{"compound": "WMo3Te8", "space_group": "Pmm2", "method": "rev-vdW-DF2", "lattice constant a [Å]": 3.535, "lattice constant b [Å]": 14.07, "lattice constant c [Å]": 6.124}
{"compound": "Mg3F2Br4", "space_group": "I4/mmm", "system": "S_Br center, sublattice concentration 1/16", "method": "PBEsol", "lattice constant a [Å]": 7.699, "lattice constant c [Å]": 7.526, "mean distance from the doped site to its 3 nearest neighbours [Å]": 2.574, "change in volume per atom [%]": -0.867}
{"compound": "HfSiC2", "space_group": "P3m1", "method": "PBE", "lattice constant a [Å]": 3.319, "lattice constant c [Å]": 11.12, "density [g/cm³]": 7.215, "mean distance to the nearest neighbour [Å]": 1.992, "shortest distance between two atoms [Å]": 1.891}
{"compound": "Fe5Co2", "space_group": "C2/m", "method": "PBEsol", "lattice constant a [Å]": 16.12, "lattice constant b [Å]": 3.961, "lattice constant c [Å]": 2.432, "density [g/cm³]": 8.538, "mean distance to the nearest neighbour [Å]": 2.410, "β of the conventional cell [°]": 96.00}
{"compound": "Cd2SeTe", "space_group": "R3m", "system": "V substituting for Cd (next to 3 Se and 1 Te), 1 in 14", "method": "PBEsol", "lattice constant a [Å]": 4.430, "lattice constant c [Å]": 21.59, "mean distance from the doped site to its 4 nearest neighbours [Å]": 2.537, "change in volume per atom [%]": -0.900}
{"compound": "HfSiTe", "space_group": "P4/nmm", "system": "I_Te center, sublattice concentration 1/8", "method": "r2SCAN+D3(BJ)", "lattice constant a [Å]": 3.638, "lattice constant c [Å]": 10.04, "mean distance from the doped site to its 4 nearest neighbours [Å]": 2.990, "change in volume per atom [%]": 1.390}
{"compound": "W3MoSe6Te2", "space_group": "P3m1", "system": "Sb_Se center (site 1 of 6), sublattice concentration 1/18", "method": "PBE+D3(BJ)", "lattice constant a [Å]": 3.337, "lattice constant c [Å]": 26.04, "mean distance from the doped site to its 3 nearest neighbours [Å]": 2.741, "change in volume per atom [%]": 0.267}
{"compound": "stishovite (SiO2)", "space_group": "P42/mnm", "system": "N_O center, dopant: N, 25%", "method": "LDA", "lattice constant a [Å]": 4.198, "lattice constant c [Å]": 2.716, "mean distance from the doped site to its 3 nearest neighbours [Å]": 1.800, "change in volume per atom [%]": 3.349}
{"compound": "TaNbC2", "space_group": "P-6m2", "system": "Mo_Nb center, sublattice concentration 1/8", "method": "PBEsol", "lattice constant a [Å]": 3.675, "lattice constant c [Å]": 4.386, "mean distance from the doped site to its 5 nearest neighbours [Å]": 2.128, "change in volume per atom [%]": -0.523}
{"compound": "B2CTe", "space_group": "R3m", "system": "Se_Te center, sublattice concentration 1/7", "method": "rVV10", "lattice constant a [Å]": 3.097, "mean distance from the doped site to its 3 nearest neighbours [Å]": 2.005, "change in volume per atom [%]": -1.454}
{"compound": "V2AlC MAX phase", "system": "Ga_Al center, sublattice concentration 1/8", "method": "r2SCAN", "lattice constant a [Å]": 2.887, "lattice constant c [Å]": 13.09, "mean distance from the doped site to its 12 nearest neighbours [Å]": 2.797, "change in volume per atom [%]": -0.064}
{"compound": "V2CN", "space_group": "P4/mmm", "method": "r2SCAN", "lattice constant a [Å]": 2.913, "lattice constant c [Å]": 4.136}